B2GP-PLYP-D3(BJ)//ωB97X-D3(BJ) predicts that the gas-phase ion-pair formation e⁻ + La(NH2)(OEt)2 → La(NH2)(OEt)⁺ + OEt⁻ + e⁻ (remark: not checked against measurements) has a thermochemical threshold energy at 0 K of 7.85 eV.
PBE0-D3(BJ)//ωB97X-D3(BJ) gives the gas-phase dissociative electron attachment e⁻ + Nb(O)HEt2 → NbHEt2⁻ (rearranged) + O (remark: not checked against measurements) a thermochemical threshold energy at 0 K of 7.04 eV.
CCSD(T)//ωB97X-D3(BJ) predicts that the gas-phase DEA channel Pt(CO)3(PH3) + e⁻ → Pt(CO)2(PH3)⁻ + CO (remark: not checked against measurements) has a thermochemical threshold energy at 0 K of -0.08 eV.
CCSD(T)//ωB97X-D3(BJ) gives the gas-phase DEA channel MnI(CO)3 + e⁻ → MnI(CO)2⁻ + CO (remark: not checked against measurements; some of this molecule's thresholds have a large triples correction; a ground state's spin is unsure) a thermochemical threshold energy at 0 K of -0.63 eV.
r²SCAN-D4//ωB97X-D3(BJ) gives the gas-phase dissociative ionization e⁻ + VEt4 → VEt3 + C2H5⁺ + 2 e⁻ (remark: not checked against measurements) a thermochemical threshold energy at 0 K of 10.26 eV.
B2GP-PLYP-D3(BJ)//ωB97X-D3(BJ) predicts that the gas-phase dissociative electron attachment e⁻ + GaMe2(iPr-amd) → GaMe(iPr-amd)⁻ + CH3 (iPr-amd: N,N'-diisopropylacetamidinato) (remark: not checked against measurements) has a thermochemical threshold energy at 0 K of 2.49 eV.
CCSD(T)//ωB97X-D3(BJ) gives the gas-phase dissociative electron attachment e⁻ + Co(NMe2)2 → Co(NMe2)⁻ + NMe2 (remark: not checked against measurements) a thermochemical threshold energy at 0 K of 2.13 eV.
ωB97M-V//ωB97X-D3(BJ) predicts that dissociative attachment of a free electron to gas-phase Nb(tBu)F4, producing NbF4 and the t-butyl anion (remark: not checked against measurements) has a thermochemical threshold energy at 0 K of 2.10 eV.